{"formula": "aluminum nitride (AlN)", "case": "Ca–H defect pair (Ca_Al–Hᵢ), charge 0, Cs symmetry, local vibrational mode: the 3rd highest of 3, a bend or wag of H across its bond to N", "xc": "RPBE at r2SCAN's lattice", "harmonic wavenumber [cm-1]": 989}